DFT results

| Compound | Symmetry | Case | Theory | Result |
|---|---|---|---|---|
| hexagonal CuGaZr | P$\bar{6}$m2 | - | DFT (r2SCAN) | calculated bandgap energy 0.00 eV |
| tetragonal CaS$_2$Sn | P4/nmm | start: r²SCAN | derived from G0W0@r2SCAN | calculated absolute deviation of the G₀W₀ quasiparticle gap from 0.8 eV 0.04 eV |
| tetragonal PtSbSr | I4$_1$md | - | phonons alone in r2SCAN, at 300 K | electron MFP at room temperature from r²SCAN 6.5 nm |
| rhombohedral AlGa$_3$HgMg$_5$ | R3m | wavelength: 800, thickness: 10 | DFT (PBE) | smallest principal value of ħω_p 8.51 eV; reflectance (800 nm) 92 %; plasmonic figure of merit −ε′/ε″ at 800 nm 3.70; L* 89; CIE a* -1; colour coordinate b* -5 |